DFT results

* amorphous ternary oxide containing gallium and zinc in a mole ratio of 5 to 1, O atom (bonded to 3 Ga; 3.11 Å from the defect) at interstitial H (charge -1; as a hydroxyl; nearest metals Ga at 2.3 Å, Ga at 2.5 Å, Ga at 2.6 Å, Zn at 2.7 Å and Ga at 2.9 Å): r2SCAN (remark: such values missed their lab check; a learned potential made the glass; metals trap two of the electrons) ¹⁷O C_Q 5.80 MHz, asymmetry parameter η of the electric field gradient tensor 0.27
* amorphous In-Ga-Zn oxide (In:Ga:Zn = 2:3:1), O atom (bonded to 2 Ga and 1 Zn at 1.86 to 1.95 Å), defect-free, quenched sample 7: r2SCAN (remark: such values missed their lab check; a learned potential made the glass) ¹⁷O C_Q 5.07 MHz, asymmetry parameter η of the electric field gradient tensor 0.28
* amorphous In-Ga-Zn oxide (In:Ga:Zn = 4:2:3), O atom (neighbours In at 2.09 Å (which has 6 O), In at 2.10 Å (5 O), In at 2.22 Å (5 O); 2.62 Å from the defect) at an O vacancy holding one H (charge -1; as H on metal; the missing O was bonded to 3 In and 1 Zn; nearest metals In at 2.0 Å, In at 2.0 Å, Zn at 2.3 Å, In at 2.7 Å and Zn at 3.2 Å): LAK on r2SCAN geometries (remark: such values missed their lab check; a learned potential made the glass; it may ionize in a larger cell; metals trap two of the electrons, and in HSE06 such forms are almost never as stable as charge +1; the sign means little, as η is near 1) ¹⁷O C_Q 3.37 MHz, asymmetry parameter η of the electric field gradient tensor 1
* amorphous In-Ga-Zn oxide (In:Ga:Zn = 3:2:1), O atom (neighbours Ga at 1.88 Å (which has 4 O), Ga at 1.92 Å (4 O), In at 2.21 Å (5 O), In at 2.38 Å (5 O); 2.46 Å from the defect) at an O vacancy holding one H (charge +1; as H on metal; the missing O was bonded to 1 In, 2 Ga and 1 Zn; nearest metals Ga at 1.9 Å, In at 2.4 Å, Zn at 2.5 Å, Ga at 2.6 Å and Ga at 3.5 Å): r2SCAN (remark: such values missed their lab check; a learned potential made the glass) ¹⁷O C_Q -2.95 MHz, asymmetry parameter η of the electric field gradient tensor 0.46
* amorphous InGaZnO₄ generated with a cooling rate of 270 K/ps, O atom (bonded to 1 In, 1 Ga and 2 Zn; 3.06 Å from the defect) at an O vacancy with one H 4.0 Å away (charge +1; as H on metal; the missing O was bonded to 1 In and 2 Zn; the metals nearest to the vacant site are Zn at 1.8 Å, In at 2.2 Å, Zn at 2.3 Å, In at 2.8 Å and Ga at 3.1 Å): LAK on r2SCAN geometries (remark: such values missed their lab check; a learned potential made the glass; includes a lasting rearrangement of the glass) ¹⁷O C_Q 1.90 MHz
* non-crystalline In–Ga–Zn oxide with [In]:[Ga]:[Zn] = 1:3:6, O atom (of a hydroxyl; neighbours Zn at 1.96 Å (which has 4 O), Zn at 2.01 Å (4 O); H at 0.969 Å; 0.97 Å from the defect) at interstitial H (charge -1; as a hydroxyl; nearest metals Ga at 2.3 Å, Zn at 2.3 Å, Zn at 2.6 Å, Zn at 2.7 Å and Zn at 2.8 Å): LAK on r2SCAN geometries (remark: such values missed their lab check; a learned potential made the glass; metals trap two of the electrons, and in HSE06 such forms are almost never as stable as charge +1) ¹⁷O C_Q -6.29 MHz, asymmetry parameter η of the electric field gradient tensor 0.42
* non-crystalline In–Ga–Zn oxide with [In]:[Ga]:[Zn] = 2:1:2, O atom (bonded to 1 In, 1 Ga and 1 Zn; 3.31 Å from the defect) at interstitial H (charge +1; as a hydroxyl; nearest metals Ga at 2.5 Å, Ga at 2.5 Å, Zn at 2.6 Å, In at 2.7 Å and In at 2.7 Å): HSE06 on r2SCAN geometries (remark: such values missed their lab check; a learned potential made the glass; includes a lasting rearrangement of the glass) ¹⁷O C_Q 5.39 MHz
* amorphous ternary oxide containing indium and gallium in a mole ratio of 1 to 1, O atom (bonded to 1 In and 2 Ga; 3.07 Å from the defect) (the lower in coupling of 2 such) at interstitial H (charge -1; as H on metal; nearest metals Ga at 1.5 Å, In at 2.3 Å, Ga at 3.2 Å, In at 3.3 Å and Ga at 3.3 Å): LAK on r2SCAN geometries (remark: such values missed their lab check; a learned potential made the glass; usually not the lowest form at this charge) ¹⁷O C_Q 4.40 MHz